Simulation summary

r2SCAN gives N in an interstitial site of the Σ3 (111)[1-10] symmetrical tilt boundary in CsCl-structured IrAl (one solute atom per 0.62 nm²) (remark: not checked against measurements) a segregation energy from an interstitial site in bulk IrAl (negative if bound) (most stable site) of -2.52 eV.